Computed values

Calculations on an extra W atom in fluorosilicate glass (SiOF) with 7% F (charge state 0, ground-state site in each structural model, averaged over models) with HSE06 on r²SCAN geometries (remark: not checked against measurements; the glass is a bond-switching model) yield a solution energy (against a free W atom) of -1.40 eV.
Calculations on Be substituting for Ti (Be<sub>Ti</sub>) in Ti-Al compound TiAl<sub>3</sub> [I4/mmm] (rich limits from the elemental reference phases or the onset of spontaneous vacancy formation, neglecting secondary compound phases) with RPBE on r²SCAN geometries (remark: not checked against measurements) yield a solution energy (Ti-rich, Be from bulk Be) of 2.88 eV and a solution energy (Al-rich, Be from bulk Be) of 1.33 eV.
With PBEsol on r²SCAN geometries, we obtain for Pd substituting for Al (Pd<sub>Al</sub>) in Mo-Al compound Mo<sub>3</sub>Al [Pm-3n] (remark: not checked against measurements) a solution energy (against bulk Pd and bulk Al) of 1.23 eV.
With RPBE on r²SCAN geometries, we obtain for Bi substituting for Si (Bi<sub>Si</sub>) in palladium silicide (Pd<sub>2</sub>Si) [P-62m] (energetically preferred site among the inequivalent ones) (remark: not checked against measurements) a solution energy (against bulk Bi and bulk Si) of 1.63 eV.
Calculations on Br at a vacancy trap site in Co [Fm-3m] (FM, Br–Co CN = 12, incl. E<sub>f</sub>(vacancy), μ_Br from HBr less the released H<sub>2</sub>) with RPBE (remark: not checked against measurements) yield a solution energy (without zero-point energy) of 3.60 eV and a solution energy (with zero-point energy) of 3.59 eV.
Calculations on the V_Si–P complex in molybdenum silicide (Mo<sub>3</sub>Si) [Pm-3n] (phosphorus absorbed from gaseous P2 at a site bordered by 12 Mo, counting the cost of creating the vacancy by moving one Si to its elemental phase) with PBEsol on rescaled r²SCAN geometries (remark: not checked against measurements) yield a solution energy (without zero-point energy) of -0.63 eV and a solution energy (with zero-point energy from r2SCAN) of -0.61 eV.
With RPBE on r²SCAN geometries, we obtain for amorphous MoN with one added Sn atom (largest-void insertion with ionic relaxation, mean of the per-site values) (remark: not checked against measurements; a learned potential made the glass) a solution energy (against bulk Sn) of 1.76 eV.
Calculations on a single Ni impurity atom in amorphous BN with sp² bonding (charge state 0, ground-state site in each structural model, averaged over models) with r2SCAN meta-GGA (remark: not checked against measurements; the glass is a bond-switching model; the glass settled further in some cells) yield a solution energy (against bulk Ni) of 1.05 eV and a solution energy (against a free Ni atom) of -3.54 eV.